{"compound": "Ba2ZnSbSe5", "space_group": "Cmc21", "method": "r2SCAN+rVV10", "D(EF) with spin-orbit interaction [per eV per atom]": 0.38}
{"compound": "HfZrInC", "space_group": "P-3m1", "method": "DFT-r2SCAN", "D(EF) with spin-orbit interaction [per eV per atom]": 0.25}
{"compound": "RuPtIn2", "space_group": "P4/mmm", "method": "DFT-r2SCAN", "D(EF) with spin-orbit interaction [per eV per atom]": 0.26}
{"compound": "Ca2NiPt3Al4", "space_group": "P-4m2", "method": "DFT-r2SCAN", "D(EF) with spin-orbit interaction [per eV per atom]": 0.48, "cohesive energy Ec including the spin-orbit interaction [eV atom⁻¹]": 4.79}
{"compound": "La8CoIrPt2", "space_group": "P2/m", "method": "DFT-r2SCAN", "D(EF) with spin-orbit interaction [per eV per atom]": 0.70, "cohesive energy Ec including the spin-orbit interaction [eV atom⁻¹]": 4.91}
{"compound": "MgPd2Sn", "space_group": "Fm-3m", "method": "DFT-r2SCAN", "D(EF) with spin-orbit interaction [per eV per atom]": 0.34}
{"compound": "Hf2PdZn3", "space_group": "P6/mmm", "method": "DFT-r2SCAN", "D(EF) with spin-orbit interaction [per eV per atom]": 0.64}
{"compound": "C40 HfSn2", "method": "DFT-r2SCAN", "D(EF) with spin-orbit interaction [per eV per atom]": 0.39}